Within r2SCAN meta-GGA, a Cl dopant on a N site in BN (boron nitride) [F4̄3m, no. 216] (in the q = +2 charge state) is found to have a Cl off-site displacement Δr of 0.00 Å.